crystal & symmetry & method & bulk modulus B [GPa] \\
\hline
TlPrMo2O8 & P4/nnc & DFT-r2SCAN & 51 \\